Crystal  System  Functional  Remark  Molecular adsorption energy (negative if bound) [eV]
amorphous HfO₂ with 6.7 OH/nm²  MoO2Cl2 adsorbed on a full inhibitor layer of ethanol (bound by EtOH + OH* → C2H5O* + H2O; 5.9 per nm²), less one molecule per cell,, 1.19 nm² of surface per supercell  rev-vdW-DF2//r2SCAN+rVV10  not checked against measurements; one patch of a glass that a learned potential made  -0.80